CsYCdSe3 (Cmcm) | r2SCAN's harmonic phonons | fixed-lattice zero-point renormalisation (ZPR) of the bandgap using r2SCAN phonons: -118 meV | fixed-cell band-gap renormalisation at 300 K using r2SCAN phonons: -265 meV
1T-TiSe2, gap: HSE06, wavelength: 365, period: 100, width: 30, height: 150 | Meep, on PBEsol | wire-grid PER at 365 nm: 28.2 dB | 365 nm transmittance as a wire-grid polarizer: 66 %